formula & space group & case & method & remark & result \\
\hline
wurtzite GaN & P6$_{3}$mc & complex of a Sc substitutional on Ga and a N vacancy (ScGa–VN), charge -1, spin 1, about Cs symmetry, nucleus: N with 4 Ga at 1.94 to 1.99 Å, 4.33 Å from the atom with the most spin, mean of 2 alike & r²SCAN on HSE06 geometries & the ground state is unsure & quadrupole coupling eQVzz/h of ¹⁴N 0.17 MHz; net spin on the atom (in its Voronoi cell) 0.037 electrons \\
wurtzite AlN & P6$_{3}$mc & complex of a Sc substitutional on Al and the N self-interstitial (Sc$_\text{Al}$–N$_\text{i}$), charge 0, spin 1/2, about Cs symmetry, nucleus: N with 4 Al at 1.87 to 1.90 Å, 2.74 Å from the atom with the most spin, mean of 2 alike & r²SCAN on HSE06 geometries & the sign means little, as η is near 1 & quadrupole coupling eQVzz/h of ¹⁴N 0.29 MHz \\
h-BN & P63/mmc & Al on B's site next to B on N's site, at the measured lattice, charge +1, spin 1/2, about Cs symmetry, nucleus: N with 3 B at 1.45 Å, 3.13 Å from the atom with the most spin & r²SCAN on HSE06 geometries & - & quadrupole coupling eQVzz/h of ¹⁴N 0.18 MHz; net spin on the atom (in its Voronoi cell) 0.016 electrons \\
β-Si$_{3}$N$_{4}$ & - & Ag substitutional on Si (AgSi), charge 0, spin 3/2, about Cs symmetry, nucleus: N with 2 Si at 1.71 Å and 1 Ag at 2.05 Å, 3.07 Å from the atom with the most spin & r²SCAN on HSE06 geometries & - & quadrupole coupling eQVzz/h of ¹⁴N 2.28 MHz; net spin on the atom (in its Voronoi cell) 0.457 electrons \\
sinoite (Si$_{2}$N$_{2}$O) & - & Bi substitutional on Si (BiSi), charge -2, spin 1/2, about C1 symmetry, nucleus: N with 2 Si at 1.64 Å, 2.65 Å from the atom with the most spin & HSE06 & this charge is never the stable one; the sign means little, as η is near 1 & quadrupole coupling eQVzz/h of ¹⁴N -1.10 MHz; field-gradient asymmetry η 0.94 \\